Computed values

| compound | symmetry | system | theory | result |
|---|---|---|---|---|
| PtCo4Fe | P6/mmm | - | MACE-MPA-0 (machine-learned potential) | volume 12.2 Å³/atom |
| In4AlAsSb4 | Imm2 | (010) surface, 9.0 Å film | r²SCAN | surface energy 0.49 J/m2 |
| Pd6TeS | Amm2 | - | PBEsol | lattice constant a 5.753 Å; lattice constant b 7.953 Å; lattice constant c 5.632 Å; density 10.29 g/cm³; mean distance to the nearest neighbour 2.395 Å; mean distance from Te to its 6 nearest neighbours 2.527 Å |
| BiIn10Au4 | P-1 | neutral B in an interstitial position (B_{i}), calculated in a cell of 30 atoms | LDA | density of states within about 0.4 eV of the Fermi level 0.369 states/eV per atom |